{"compound": "Ba4PdCuZn2", "space_group": "P-6m2, hexagonal", "system": "(11-20) face, 11.2 Å film", "method": "vdW-DF3-opt1", "DOS within ~0.2 eV of E_F [states/eV per atom]": 0.866}
{"compound": "CrTi2Te4", "space_group": "C2/m, monoclinic", "system": "(110) face, 7.2 Å film", "method": "DFT-PBEsol", "DOS within ~0.2 eV of E_F [states/eV per atom]": 0.685, "spin polarisation near the Fermi level [%]": -14.99, "largest local spin magnetic moment μ_spin [Bohr magnetons]": 3.350}
{"compound": "La2BiTe", "space_group": "I41/amd, tetragonal", "system": "(110) face, 9.2 Å film", "method": "WC", "DOS within ~0.2 eV of E_F [states/eV per atom]": 0.573}
{"compound": "InGa3", "space_group": "I4/mmm", "system": "(100) surface, 8.1 Å film", "method": "DFT-HSE06", "remark": "doubtful", "DOS within ~0.2 eV of E_F [states/eV per atom]": 0.288}
{"compound": "Zr3In", "space_group": "P63/mmc, hexagonal", "method": "DFT (LDA)", "DOS within ~0.2 eV of E_F [states/eV per atom]": 0.992}
{"compound": "Mo8Cr", "space_group": "I4/mmm, tetragonal", "method": "DFT-r2SCAN", "DOS within ~0.2 eV of E_F [states/eV per atom]": 0.570}
{"compound": "LaPdIn2", "space_group": "Cmcm, orthorhombic", "method": "DFT-HSE06", "DOS within ~0.2 eV of E_F [states/eV per atom]": 0.604}
{"compound": "TiVGe", "space_group": "P4/nmm, tetragonal", "method": "DFT-HSE06", "DOS within ~0.2 eV of E_F [states/eV per atom]": 0.416}
{"compound": "Y4Rh2Au", "space_group": "R-3m, rhombohedral", "method": "DFT-HSE06", "DOS within ~0.2 eV of E_F [states/eV per atom]": 0.475}
{"compound": "BaLa3", "space_group": "R-3m, rhombohedral", "system": "(10-10) face, 10.8 Å film", "method": "DFT-HSE06", "DOS within ~0.2 eV of E_F [states/eV per atom]": 1.398}
{"compound": "W2RuPt", "space_group": "I4/mmm", "system": "(100) surface, 7.8 Å film", "method": "r2SCAN+SOC", "remark": "doubtful", "DOS within ~0.2 eV of E_F [states/eV per atom]": 0.867}
{"compound": "TaAu5", "space_group": "P4/mmm", "system": "(110) surface, 8.2 Å film", "method": "DFT (LDA)", "DOS within ~0.2 eV of E_F [states/eV per atom]": 0.605}